Computed values

Calculations on a solid solution of lanthanum in nickel at a temperature of 500 K with r²SCAN yield a Gibbs free energy of grain boundary segregation of -2.32 eV, an E_seg,min of -2.54 eV and a volume change per dissolved impurity atom of 16.3 Å^3. Calculations on BL FePS₃ with r2SCAN+rVV10 (remark: this method failed a lab check: work of separation) yield a work of separation of 0.269 J m⁻². With r2SCAN+rVV10, we obtain for WS₂(0001) [P6₃/mmc]/Ba₃V₂O₈(0001) [R3̄m] a work of separation of 0.324 J m⁻², a minimum interfacial distance of 3.49 angstrom and a dipole-induced potential shift at the interface of 0.422 eV. Calculations on Ni₃Sn₄(100) [C2/m]/Si₂N₂O(110) [Cmc2₁] with r2SCAN+rVV10 yield a minimum interfacial distance of 1.83 angstrom and a dipole-induced potential shift at the interface of -0.898 eV. With r2SCAN+rVV10, we obtain for PtSi(100) [Pnma]/Ba₂ZrS₄(001) [I4/mmm], lattice match 2 (remark: this method failed a lab check: work of separation) a work of separation of 0.989 J m⁻². With r²SCAN, we obtain for cubic Ti₂C a mean atomic volume of 13.4 Å^3/atom. With r2SCAN+rVV10 with HSE06 band edges, we obtain for Nb₂O₅(100) [C2/c] covered by Y₃Ge₄(001) [Cmcm] (remark: this method failed a lab check: a barrier's change between two metals on one substrate) a Schottky barrier height for electrons of 0.245 eV and a Schottky barrier height for holes of 3.86 eV. With r2SCAN+rVV10, we obtain for Ag(111) [Fm3̄m]/NaErS₂(0001) [R3̄m] a minimum interfacial distance of 2.85 angstrom and a dipole-induced potential shift at the interface of 1.61 eV. Calculations on the CuScO₂(101̄0) [P6₃/mmc]/Bi₂O₂Se(112) [I4/mmm] interface, lattice match 2 with r2SCAN+rVV10 with HSE06 band edges yield a valence band discontinuity ΔE_v (positive if higher in CuScO₂) of -0.560 eV and a conduction band discontinuity ΔE_c (positive if higher in CuScO₂) of 2.14 eV. With r²SCAN, we obtain for fcc Fe in Fm-3m a formation energy of 0.10 eV/atom. Calculations on Al₀.₅B₀.₅O₀.₃₃N₀.₇₈ on GaN with r2SCAN with hybrid band edges (remark: a learned potential made the glass; this method failed a lab check: barrier for electrons) yield a conduction-band offset ΔE_c (Al₀.₅B₀.₅O₀.₃₃N₀.₇₈ minus GaN) of 2.57 eV. Calculations on P63/mmc Ru(0001) on Fm-3m Na2S(111) with r2SCAN+rVV10 (remark: this method failed a lab check: work of separation) yield a work of separation of 0.569 J m⁻². Calculations on Al0.3125Ga0.6875N/Al0.1875Ga0.8125N on Al0.1875Ga0.8125N(0001) with HSE06 + spin-orbit coupling (remark: this method failed a lab check: barrier for holes) yield a valence band discontinuity ΔE_v (positive if higher in Al₀.₃₁₂₅Ga₀.₆₈₇₅N) of -0.0949 eV. With r2SCAN+rVV10 with HSE06 band edges, we obtain for the ZnTe(110) [F4̄3m]/ZrO₂(110) [Pca2₁] interface, lattice match 2 a valence band discontinuity ΔE_v (positive if higher in ZnTe) of 3.20 eV and a conduction band discontinuity ΔE_c (positive if higher in ZnTe) of -0.270 eV. With r2SCAN+rVV10, we obtain for R-3m LaSb5O12(10-14) on Pm-3m BaSnO3(110) a work of separation of 1.25 J m⁻², a minimum interfacial distance of 1.96 angstrom and a dipole-induced potential shift at the interface of 0.823 eV. Calculations on Al0.6875Ga0.3125P0.625Sb0.375/AlAs0.125P0.875 on GaAs(110) with HSE06 + spin-orbit coupling yield a conduction band discontinuity ΔE_c (positive if higher in AlAs₀.₁₂₅P₀.₈₇₅) of -0.199 eV, a valence band discontinuity ΔE_v (positive if higher in Al₀.₆₈₇₅Ga₀.₃₁₂₅P₀.₆₂₅Sb₀.₃₇₅) of 0.869 eV, a theoretical band gap of Al₀.₆₈₇₅Ga₀.₃₁₂₅P₀.₆₂₅Sb₀.₃₇₅ of 1.33 eV and a theoretical band gap of AlAs₀.₁₂₅P₀.₈₇₅ of 2.00 eV.